coherent Si₀.₇₅Ge₀.₂₅/Si(001) heterostructure with Si₀.₇₅Ge₀.₂₅ strained to the substrate, Si atom (bonded to 3 Si at 2.36 to 2.50 Å; 2.0 Å from the defect's centre; 7.8 Å into the Si from the other interface) at a Si vacancy (charge 0; 7.5 Å into the Si from the interface) in a stack by DFT-HSE06 (remark: one small model of the interface) -> q_Si (IAO, ground state) -0.02 e
SiO2 on Si0.75Ge0.25(110) strained to Si, Si atom (bonded to 4 O at 1.59 to 1.63 Å; 3.4 Å from the defect's centre; 2.5 Å into the amorphous SiO2 from the interface) at interstitial H (charge -1; 0.1 Å into the Si0.75Ge0.25 from the interface) in a stack by DFT-HSE06 (remark: one small model of the interface) -> q_Si (IAO, ground state) 1.81 e
a-Hf₀.₅Zr₀.₅O₂/a-SiO₂ stack, Si atom (bonded to 4 O at 1.58 to 1.70 Å; 2.3 Å from the defect's centre; 0.9 Å into the amorphous SiO2 from the interface) at interstitial H (charge +1; 1.7 Å into the amorphous SiO2 from the interface) in a stack by DFT-HSE06 (remark: one small model of the interface) -> q_Si (IAO, ground state) 1.79 e
nitrided 4H-SiC/SiO₂ stack with (0001) and (000-1) interfaces, Si atom (bonded to 3 O at 1.61 to 1.63 Å and 1 Si at 2.36 Å; 1.2 Å from the defect's centre; 4.2 Å into the amorphous SiO2 from the interface at the C face (000-1) of 4H-SiC) at an O vacancy (charge 0; 3.4 Å into the amorphous SiO2 from the interface at the C face (000-1) of 4H-SiC) in a stack by DFT-HSE06 (remark: one small model of the interface) -> q_Si (IAO, ground state) 1.38 e
a-SiO₂/SnO₂(101) (rutile) stack, Si atom (bonded to 5 O at 1.61 to 1.96 Å; 1.3 Å into the amorphous SiO2 from the interface) in a stack by DFT-HSE06 (remark: one small model of the interface) -> q_Si (IAO, ground state) 1.74 e
SiO₂-on-Si₃N₄ structure, Si atom (bonded to 3 O at 1.63 to 1.65 Å and 1 Si at 2.43 Å; 1.4 Å from the defect's centre; 4.5 Å into the amorphous SiO2 from the interface) at an O vacancy (charge 0; 5.2 Å into the amorphous SiO2 from the interface) in a stack by DFT-HSE06 (remark: one small model of the interface) -> q_Si (IAO, ground state) 1.40 e
SiO2 on Si(001), Si atom (bonded to 4 Si at 2.33 to 2.35 Å; 2.6 Å from the defect's centre; 6.4 Å into the Si from the other interface) at interstitial H (charge -1; 8.9 Å into the Si from the interface) in a stack by DFT-HSE06 (remark: one small model of the interface) -> q_Si (IAO, ground state) -0.01 e
GaN with Si₃N₄ films on its polar faces, Si atom (bonded to 4 N at 1.71 to 1.78 Å; 3.4 Å from the defect's centre; 3.2 Å into the amorphous Si3N4 from the interface at the N face (000-1) of GaN) at an N vacancy (charge +3; 4.0 Å into the amorphous Si3N4 from the interface at the N face (000-1) of GaN) in a stack by DFT-HSE06 (remark: one small model of the interface) -> q_Si (IAO, ground state) 1.44 e
SiO2 on the polar faces of GaN, Si atom (bonded to 3 O at 1.54 to 1.57 Å; 2.4 Å from the defect's centre; 2.3 Å into the amorphous SiO2 from the interface at the Ga face (0001) of GaN) at an O vacancy (charge +2; 0.7 Å into the amorphous SiO2 from the interface at the Ga face (0001) of GaN) in a stack by DFT-HSE06 (remark: one small model of the interface) -> q_Si (IAO, ground state) 1.84 e
Si(001)/SiO₂/HfO₂ stack, Si atom (bonded to 3 Si at 2.31 to 2.33 Å and 1 Sb at 2.54 Å; bonded to the added Sb; 2.1 Å into the Si from the Si/SiO2 interface at the channel's upper face) at a Si dangling bond (backed by two Si and one O) with Sb in place of the Si (charge 0; 0.3 Å into the Si from the Si/SiO2 interface at the channel's upper face) in a stack by DFT-HSE06 (remark: one small model of the interface) -> q_Si (IAO, ground state) -0.16 e
Si(001)/SiO₂/Hf₀.₅Zr₀.₅O₂ stack, Si atom (bonded to 1 H at 1.59 Å and 3 Si at 2.33 to 2.34 Å; bonded to the added H; 7.0 Å into the Si from the Si/SiO2 interface at the channel's upper face) at interstitial H (charge +1; 7.8 Å into the Si from the Si/SiO2 interface at the channel's lower face) in a stack by DFT-HSE06 (remark: one small model of the interface) -> q_Si (IAO, ground state) 0.22 e
Si(001)/SiO₂/ZrO₂ stack, Si atom (bonded to 4 Si at 2.37 to 2.40 Å; 6.7 Å from the defect's centre; 1.6 Å into the Si from the Si/SiO2 interface at the channel's upper face) at interstitial H (charge -1; 2.7 Å into the amorphous SiO2 from the SiO2/ZrO2 interface nearest the channel's upper face) in a stack by DFT-HSE06 (remark: one small model of the interface) -> q_Si (IAO, ground state) -0.18 e